SiF4 + SiH4 → SiH3SiF3 + HF (silylation, gas phase); transition-state theory with Eckart tunneling on r2SCAN-D4//ωB97X-D3(BJ) (remark: not checked against measurements); log₁₀[k_∞(100 °C)/(cm³ molec⁻¹ s⁻¹)] -49.9; log₁₀[k_∞(200 °C)/(cm³ molec⁻¹ s⁻¹)] -42.0; log₁₀[k_∞(300 °C)/(cm³ molec⁻¹ s⁻¹)] -36.7; log₁₀[k_∞(400 °C)/(cm³ molec⁻¹ s⁻¹)] -33.0